{"compound": "CoVSi", "space_group": "F-43m", "system": "(001) in-plane biaxial strain of +2.4%, no out-of-plane cell relaxation", "method": "DFT-PBEsol", "lowest zone-centre optic mode frequency (negative when imaginary) [1/cm]": 275.9}
{"compound": "ZnCd3Se4", "space_group": "R3m", "method": "PET-OMat-S (machine-learned potential)", "lowest zone-centre optic mode frequency (negative when imaginary) [1/cm]": 30.06}
{"compound": "Ga2Cu2ScCa", "space_group": "P-3m1", "method": "DFT-PBEsol", "lowest zone-centre optic mode frequency (negative when imaginary) [1/cm]": 99.06}
{"compound": "SnGeO2", "space_group": "P4mm", "system": "-1.5% equibiaxial strain in (001)", "method": "DFT (LDA)", "lowest zone-centre optic mode frequency (negative when imaginary) [1/cm]": 114.2}
{"compound": "Cd5S4Se", "space_group": "R3m", "system": "under 2 GPa", "method": "DFT-PBEsol", "lowest zone-centre optic mode frequency (negative when imaginary) [1/cm]": 24.10}
{"compound": "VAg2BaS4", "space_group": "I222", "method": "DFT-PBEsol", "lowest zone-centre optic mode frequency (negative when imaginary) [1/cm]": 18.04}
{"compound": "Cd3BeS4", "space_group": "P-43m", "system": "-0.5% equibiaxial strain in (001)", "method": "BLYP+D3(BJ)", "lowest zone-centre optic mode frequency (negative when imaginary) [1/cm]": 50.45, "average high-frequency dielectric constant": 5.976, "polarization-averaged long-wavelength refractive index": 2.445, "refractive index difference n_e − n_o": 0.009}
{"compound": "SbNS2F6", "space_group": "C2/m", "method": "HSE06+D3(BJ)", "lowest zone-centre optic mode frequency (negative when imaginary) [1/cm]": 41.97}